Relaxed structures from a DFT study of a free-standing (011) film of 8 cation layers cut from polar orthorhombic (Pca21) Hf0.5Zr0.5O2; polar axis c, Hf and Zr in alternate planes, with 3 × (O replaced by NH) on each face per 37 Å² cell

They can include metastable forms, forms that only their symmetry keeps from distorting, and reference structures, such as a clean host or a free molecule. Many lattices were held, and may come from another functional. Learned potentials proposed many of the starting structures, and made any amorphous part.

A film (6 H, 8 Hf, 6 N, 26 O and 8 Zr atoms), relaxed in r2SCAN+rVV10:
54
Lattice="5.2481 0 0 0.0182 7.1418 0 0 0 30.4" pbc="T T F"
H 4.789 5.228 6.976
H 2.162 1.69 7.772
H 3.419 5.269 7.853
N 4.437 5.267 7.935
N 1.498 1.677 8.543
O 4.242 1.677 8.831
O 1.449 5.218 9.022
Zr 0.254 3.415 9.098
Hf 0.163 7.042 9.082
Hf 2.839 1.611 10.328
O 4.025 3.596 10.539
N 3.963 6.821 10.505
O 1.338 0.128 10.753
O 1.389 3.195 10.807
Zr 2.457 5.295 10.859
O 0.875 5.276 12.235
O 3.478 1.657 12.361
Zr 5.011 7.008 12.418
Hf 5.126 3.454 12.528
O 3.542 5.146 12.577
O 0.708 1.611 12.92
O 1.431 3.651 14.138
Zr 2.454 1.822 14.197
O 4.083 3.43 14.279
O 4.353 6.662 14.368
Hf 2.698 5.245 14.484
O 1.737 7.011 14.546
O 3.767 1.604 15.903
O 1.179 1.859 16.028
Hf 0.092 0.079 16.083
Zr 5.122 3.491 16.148
O 3.413 4.748 16.288
O 0.869 5.266 16.313
Hf 2.72 1.721 17.696
O 4.015 6.945 17.686
O 1.347 0.119 17.866
O 4.469 2.917 17.998
Zr 2.367 5.417 18.004
O 1.711 3.41 18.221
O 3.813 5.09 19.483
O 3.275 1.273 19.595
Zr 4.96 6.99 19.638
Hf 0.095 3.548 19.841
N 1.174 5.422 19.869
O 0.742 1.537 20.24
O 3.896 3.316 21.3
Hf 2.653 5.138 21.275
Zr 2.471 1.631 21.362
O 4.009 6.799 21.458
N 1.468 3.478 21.905
H 0.567 3.433 22.38
N 1.681 6.902 22.484
H 0.665 6.856 22.593
H 2.077 6.857 23.424

A film (6 H, 8 Hf, 6 N, 26 O and 8 Zr atoms), relaxed in r2SCAN+rVV10:
54
Lattice="5.2481 0 0 0.0182 7.1418 0 0 0 30.5" pbc="T T F"
H 4.787 5.234 7.011
H 2.16 1.701 7.805
H 3.418 5.278 7.891
N 4.437 5.276 7.971
N 1.498 1.687 8.578
O 4.242 1.687 8.866
Zr 0.254 3.425 9.134
O 1.449 5.228 9.057
Hf 0.163 7.052 9.117
Hf 2.84 1.622 10.362
N 3.963 6.831 10.54
O 4.025 3.606 10.572
O 1.339 0.139 10.787
O 1.389 3.204 10.843
Zr 2.46 5.303 10.892
O 0.878 5.287 12.27
O 3.481 1.668 12.395
Zr 5.014 7.018 12.449
Hf 5.128 3.464 12.569
O 3.548 5.151 12.611
O 0.711 1.619 12.955
Zr 2.454 1.831 14.228
O 1.436 3.661 14.166
O 4.085 3.434 14.321
O 4.352 6.674 14.399
Hf 2.7 5.254 14.515
O 1.733 7.019 14.584
O 3.762 1.599 15.941
Hf 0.09 0.087 16.115
O 1.175 1.867 16.055
Zr 5.122 3.501 16.201
O 3.415 4.775 16.322
O 0.868 5.278 16.351
Hf 2.711 1.741 17.721
O 4.01 6.946 17.752
O 1.353 0.13 17.892
O 4.459 2.934 18.022
Zr 2.351 5.416 18.038
O 1.693 3.422 18.234
O 3.301 1.377 19.636
O 3.775 5.038 19.565
Zr 4.966 6.996 19.661
Hf 0.092 3.545 19.924
N 1.148 5.453 19.889
O 0.743 1.504 20.249
Hf 2.642 5.152 21.315
Zr 2.491 1.615 21.38
O 3.947 6.857 21.469
N 3.954 3.348 21.643
O 1.446 3.461 21.574
H 4.644 3.263 22.389
N 1.646 6.883 22.54
H 0.628 6.85 22.631
H 2.025 6.866 23.489
